Calculated properties

## CH2C adsorbed on Rh(111) precovered with 6.0 CO per nm², 1.01 nm² cell
rev-vdW-DF2 results
nearest-neighbour C_ads–Rh_surf distance: 1.97 Å
d(C–C) in the adsorbate: 1.39 Å
internal C-H bond length of the adsorbate: 1.09 Å